Simulation summary

Formula	Space group	Functional	DOS(E_F) [per eV per atom]
CaAg3Sb2	Immm, no. 71	r²SCAN	0.14
Ag5In	Cmmm	r²SCAN	0.28
VRhGe	P4/nmm, no. 129	r²SCAN	0.30
VFeNiGa	F-43m, no. 216	r²SCAN	0.64